Calculations on tetragonal YSc₂GaN₄ in I4/mmm with r2SCAN+D3(BJ) yield a harmonic mean of the directional hole effective masses of 0.428 m_0, a G_Hill of 130.3 GPa, an isotropic Young's modulus in the Voigt–Reuss–Hill (VRH) scheme of 321.4 GPa, an elastic stiffness coefficient c11 of 341.3 GPa and an elastic stiffness coefficient c12 of 91.70 GPa.
Calculations on rhombohedral ordered Si₀.₇₅Ge₀.₂₅O₂ in R-3 with PBEsol yield a harmonic mean of the directional hole effective masses of 1.476 m_0.